DFT results

Within PBEsol, RuTiTe(1 1 0) (F4̄3m, cubic) (4.3 Å thick film) is found to have an EA of 3.96 eV. A neutral O vacancy (VO) (4-fold site) in ordered In₀.₅Al₁.₅O₃ (R3, rhombohedral) (40-atom supercell, elemental reference states) was studied in r²SCAN, where its formation energy E_f equals 5.23 eV. Within PET-OMAD-S (machine-learned potential), Al₆N₃AsP₂ (P31m, trigonal) is found to have an enthalpy of formation of -0.64 eV/atom. Within r2SCAN+D3(BJ), WNbS₂Te₂ (Cm, monoclinic) is found to have an avg. interlayer spacing of 6.418 Å.